With LAK, we obtain for ruthenium dioxide (space group I4₁/amd) (remark: doubtful: it includes the strain energy of another functional's geometry) an energy relative to the rutile phase of 207.6 meV per atom.

Calculations on hafnium oxide (space group P6₂22) with SevenNet-l3i5+D3(BJ) (machine-learned potential) yield an energy relative to the rutile phase of 367.2 meV per atom.

With PBE, we obtain for TiO2 (space group P3121) an energy relative to the rutile phase of 5.15 meV per atom.

With rigid-ion Morse (force field), we obtain for germanium dioxide (space group I4₁/amd) an energy relative to the rutile phase of 30.57 meV per atom.

With PET-OMat-S (machine-learned potential), we obtain for gamma-magnesium hydride (initial structure: Pbcn) an energy relative to the rutile phase of 2.14 meV per atom.

Calculations on rutile SnO2 (space group P42/mnm) (started as Imma) with rigid-ion Morse (force field) yield an energy relative to the rutile phase of 0.000 meV per atom.